DFT results

K$_{2}$Te$_{2}$O$_{7}$ [Imma] / r2SCAN / energy separation ΔE to the next valence band 0.10 eV
Li3Cr2HfS6 [C2/m] / r2SCAN / chromium 3d density of states at the Fermi energy per eV per chromium atom 1.44 / hafnium 5d density of states at the Fermi energy per eV per hafnium atom 0.33 / sulfur 3p density of states at the Fermi energy per eV per sulfur atom 0.23
Ga$_{10}$PdCa$_{2}$ [I4/mmm] / r2SCAN / intraband plasma frequency 5.03 eV / square root of the mean-square Fermi velocity 8.57 ×10⁵ m/s / bulk resistivity × electron mean free path 17.6 ×10⁻¹⁶ Ω m² / lowest free-carrier plasma energy 3.26 eV / ħω_p (max) 5.71 eV / ρλ product along the best axis 13.8 ×10⁻¹⁶ Ω m²
Sc$_{6}$AsSe$_{3}$S$_{2}$ [C2/m] / r2SCAN / shear elastic modulus 54.1 GPa / Young's modulus (Y) 136 GPa / Poisson's ratio σ 0.25 / density 4.58 g cm⁻³ / bulk modulus 92.3 GPa / universal anisotropy index A^U 0.94